DFT results

When BaGeSi3O9 [P-6c2, #188] is calculated with r2SCAN, the largest linear electro-optic coefficient is 1.14 pm/V, the largest EO figure of merit n³r is 5.37 pm/V and the max. EO figure of merit n³r/εr (εr parallel to the field) is 0.71 pm/V. We ran r2SCAN on Sr2Pd3P3 [Immm, #71] and found that its intraband plasma frequency Ωp is 3.1 eV, its Fermi-surface rms of the electron group velocity is 0.53 ×10⁶ m/s, its N(EF) for both spins is 0.25 per eV per atom, its electron-phonon coupling strength is 0.39, its electron–phonon transport coupling constant λtr is 0.46 and its median phonon energy weighted by α_tr²F(ω)/ω is 11 meV. We ran r2SCAN and r2SCAN+rVV10 on GeO (germanium monoxide) [Pmn21, #31] (remark: signs depend on the cell's orientation) and found that its purely electronic Pockels coefficient r33 is -2.34 pm/V, its purely electronic Pockels coefficient r23 is -2.84 pm/V, its purely electronic Pockels coefficient r42 is -2.34 pm/V, its purely electronic Pockels coefficient r13 is 0.53 pm/V and its purely electronic Pockels coefficient r51 is 0.53 pm/V. We ran r2SCAN on MgBeSn2P4 [I-4] and found that its square root of the per-axis mean-square displacement (MSD) of Mg at 298 K is 0.102 Å, its square root of the per-axis mean-square displacement (MSD) of Be at 298 K is 0.101 Å, its square root of the per-axis mean-square displacement (MSD) of Sn at 298 K is 0.089 Å and its square root of the per-axis mean-square displacement (MSD) of P at 298 K is 0.090 Å.